| Compound | Case | Theory | On-site force constant of Sc (softest direction) [eV/Å²] | On-site force constant of Sc (intermediate direction) [eV/Å²] | On-site force constant of Sc (stiffest direction) [eV/Å²] |
|---|---|---|---|---|---|
| bixbyite In2O3 | substitutional Sc on the In site (ScIn), C2-symmetric In site, charge +2 | DFT (PBEsol) | 13.5 | 17.9 | 22.5 |